At the r2SCAN on HSE06 geometries level, the C(Si)–Pt(Si) center in Si (charge -1, spin 1/2, about Cs symmetry, nucleus: Si with 4 Si at 2.35 to 2.37 Å, 3.8 Å from the atom with the most spin, mean of 2 alike) shows a Voronoi spin population of the atom of 0.036 electrons.